DFT results

Within r2SCAN meta-GGA, Ni3AlTe4 [I-42m, No. 121] is found to have a crystallographic density D_x of 6.077 g/cm3, an average distance from each atom to its closest neighbor of 2.489 angstrom, an a-axis lattice constant of 5.788 angstrom, a cell length c of 11.64 angstrom and a mean nearest-neighbour (NN) distance of nickel for a coordination number of 4 of 2.467 angstrom.